Formula; Space group; Case; Method; Remark; Result
cubic diamond (carbon); -; boron at an interstitial site; DD-RSH-CAM; "a lower state may be missing; the guest may have taken a host atom's site; this method missed its lab check on levels"; "zero-phonon line for electron capture in charge state 0 2.83 eV; relaxation energy for electron capture in charge state 0 0.30 eV; average vibrational quantum for electron capture by a centre of charge 0 117 meV; lower bound on the HR factor for electron capture at charge 0 2.6; configuration-coordinate crossing-point barrier for electron capture by the 0 charge state 5.29 eV; Eem (radiative e⁻ capture, initial charge 0) 2.53 eV"
near-interface regular oxygen atom, a-Al2O3 on a-InGaZn4O7; -; 2.2 Å into the amorphous InGaZn4O7 from interface 1, total charge +1, reaction: O-H → H on another O, sought towards the channel's middle; HISS; "one path at one site in one model; not checked against measurements"; "Ea,fwd 0.25 eV; reverse energy barrier 1.12 eV; energy difference between final and initial states, E_f − Ei -0.87 eV"
amorphous In-Ga-Zn oxide (In:Ga:Zn = 1:4:1); -; "O atom (bonded to 3 Ga; 3.56 Å from the defect) at an O vacancy holding one H (charge +1; as H on metal; the missing O was bonded to 3 Ga; nearest metals Ga at 1.8 Å, Ga at 2.0 Å, Ga at 2.1 Å, Ga at 2.8 Å and Ga at 3.4 Å)"; r2SCAN meta-GGA; "such values missed their lab check; a learned potential made the glass"; "C_Q(¹⁷O) 5.67 MHz; EFG asymmetry parameter η 0.18"
β-ZrF4(100) slab; -; ligand transfer F* + SiCl2(CH3)2 → Cl* + SiFCl(CH3)2, which hands Cl to a top Zr atom (originally bonded to 6 F), 1.54 nm² slab cell; RPBE//r2SCAN+rVV10; r2SCAN+rVV10 missed its lab check on barriers; "ΔE‡ relative to the adsorbed state 0.88 eV; TS energy relative to separated reactants 1.30 eV; reverse barrier from the adsorbed products 0.77 eV; overall barrier including desorption (largest rise from any state to a later one) 1.30 eV"
amorphous InGaZnO4 generated with a cooling rate of 3 K/ps; -; metal with a share of the trapped electrons at an O vacancy (charge 0); r2SCAN meta-GGA; "such values missed their lab check; a learned potential made the glass"; "average magnitude of C_Q(⁷¹Ga) over 19 such Ga sites 21.8 MHz; absolute ⁷¹Ga C_Q (lowest of 19 sites where that metal is Ga) 10.9 MHz; absolute ⁷¹Ga C_Q (highest of 19 sites where that metal is Ga) 48.5 MHz; 1σ spread in the absolute ⁷¹Ga quadrupole coupling constant C_Q across 19 sites where the atom is Ga 8.8 MHz"
splitting of chemisorbed SiI4 into adsorbed SiI3 and an iodine adatom on Si-terminated TaSi2(10-12); -; -; harmonic transition-state theory on RPBE//rev-vdW-DF2; "it probably has a faster way to split; the reactant is unbound in this method, so this means little"; "log10 of the forward rate constant in s⁻¹ at 200 °C 11.7; log10 of the forward rate constant in s⁻¹ at 300 °C 11.9; log10 of the forward rate constant in s⁻¹ at 400 °C 12.0"
nitrided SiO2 on the polar faces of 4H-SiC; -; "C atom (bonded to 4 Si at 1.85 to 1.97 Å; 3.7 Å from the defect's centre; 3.9 Å into the 4H-SiC from the interface at the Si face (0001) of 4H-SiC) at interstitial H (charge -1; 2.5 Å into the 4H-SiC from the interface at the Si face (0001) of 4H-SiC) in a stack"; r2SCAN ΔSCF on HSE06 geometries; "atoms' shifts narrowly missed their lab check; one small model of the interface"; ΔEB(C 1s) relative to the mean EB inside the 4H-SiC without the defect -0.82 eV
InP (F-43m) at a substitutional Cd doping level of 7.3×10²⁰ cm⁻³ (In-site dopant fraction x = 3.7%); -; without spin-orbit coupling, r2SCAN+rVV10 cell size and shape kept as before doping, periodically spaced neutral dopants; HSE06 on r2SCAN geometries; not checked against measurements; "E_VBM − EF 0.208 eV; εc − εF 1.550 eV"
third intermediate in the aqueous cleavage of the Si-O bond of SiF3-OSi(OH)F2 (a cluster model of SiO2) by HF with H3O⁺; -; "3 further explicit waters, etchant at 1 mol/L, its parts already together, associative path; at this point: adduct"; ωB97M-V/SMD//B3LYP-D4; -; "bond order (Wiberg) of the Si–O linkage to the departing fragment 0.30; net atomic charge of the silicon centre from intrinsic atomic orbitals 2.02 e; leaving O atom charge (IAO) -0.85 e"
an O vacancy with added H near the interface of Al2O3 on GaN(0001); -; 0.8 Å into the amorphous Al2O3 from interface 1, the Ga face, (0001), of GaN against Al2O3; HSE06 hybrid DFT; "one site in one model; a lower structure may be missing; the passivant doesn't stay bonded at the defect; includes a wider rearrangement of the stack; its depth differs with its charge; not checked against measurements"; binding energy (positive if bound) relative to interstitial H 5.1 Å into the amorphous Al2O3 (Fermi level at the VBM of GaN) -0.79 eV
clean copper (111) surface; -; "reaction Ru(dmbd)(CO)3 → Ru(CO)3* + dmbd* (Ru(dmbd)(CO)3 = tricarbonyl(2,3-dimethylbutadiene)ruthenium) at a full inhibitor layer of 3-hexyne (bound by hexyne → C6H9* + ½ H2; 2.7 per nm²), less one molecule per cell,, in-plane cell area 1.48 nm²"; r2SCAN+rVV10; "not checked against measurements; the inhibitors move aside, over an unknown barrier"; ΔE, separated reactants → adsorbed products -0.95 eV
rutile SnO2; P42/mnm; Ti on Sn's site, charge 0, atom: O with 1 Ti at 2.00 Å and 2 Sn at 2.08 Å, 2.0 Å from the defect; r2SCAN meta-GGA; -; "ground-state partial charge on oxygen from Bader analysis -1.25 e; O Bader charge variation ΔQ with respect to the perfect lattice 0.04 e"